Computed values

crystal  space group  method  enthalpy of formation [eV atom⁻¹]
ScInS3  P3m1  r2SCAN+D3(BJ)  -1.37